GGA-PBEsol run on tetragonal Zr₅Zn₂Al (I4/mmm, No. 139) finished: formation energy = -0.3 eV per atom